DFT results

1. Ag₂SbOF₅ [No. 44]: r²SCAN+D3(BJ) effective mass of electrons 0.54 m₀
2. Pb3ZnSe2Te2 [Amm2]: MN15-L effective mass of electrons 0.20 m₀